{"formula": "rutile WO2", "xc": "r2SCAN", "magnetic moment [μB/atom]": 0.00}
{"formula": "O6 Te1 Tl2", "sg": "P312, trigonal", "xc": "r2SCAN", "magnetic moment [μB/atom]": 0.00}